compound  space group  method  result  lab value
tetragonal calcium titanium oxide perovskite  -  DFT-LDA  calculated energy gap 2.27 eV  CaTiO3 (Pnma): band gap = 3.5 eV (approximate value)
PbB2HfO6  R-3  DFT (PBEsol)  lowest ω_opt(Γ) (< 0 if imaginary) 73.63 1/cm; relative permittivity εr (electronic contribution, averaged over directions) 4.184; long-wavelength index of refraction (isotropic average) 2.046; Δn (ne − no) -0.113  -